DFT results

1. chlorinated m-HfO2(-111) with 9.2 Cl/nm², reaction Hf(OCH3)2* + 2 Cl* → Hf vacancy + HfCl2(OCH3)2(g) at a top Hf atom (originally bonded to 4 O and 3 Cl), cell area 1.31 nm²: rev-vdW-DF2//r2SCAN+rVV10 (remark: not checked against measurements; includes the strain of a crowded layer; may include a rearrangement of the surface) energy to desorb the etch product 1.81 eV
2. HfF4(100) with one added HfF4 unit, reaction Hf(PMe3)* + 4 F* → HfF4(PMe3)(g) at the added Hf atom (originally bonded to 6 F), cell area 1.52 nm²: HSE06-D3(BJ)//r2SCAN+rVV10 (remark: not checked against measurements) energy to desorb the etch product 2.32 eV
3. α-AlF3(11-20), reaction AlH2* + F* → Al vacancy + AlH2F(g) at a top Al atom (originally bonded to 5 F), cell area 1.39 nm²: ωB97M-V//r2SCAN+rVV10 (remark: not checked against measurements) energy to desorb the etch product 3.37 eV
4. (100) surface of HfF4, reaction HfH4* → Hf vacancy + HfH4(g) at a top Hf atom (originally bonded to 6 F), cell area 1.52 nm²: RPBE//r2SCAN+rVV10 (remark: not checked against measurements) energy to desorb the etch product 2.26 eV